DFT results

PET-OMat-S+D3(BJ) (machine-learned potential) gives ordered SbSe₀.₅S₁.₅ (space group Cm) an E_form of -0.3 eV per atom.